Simulation summary

According to SOGGA, CoScC2 (P4/nmm) has an E_f of -0.4 eV atom⁻¹.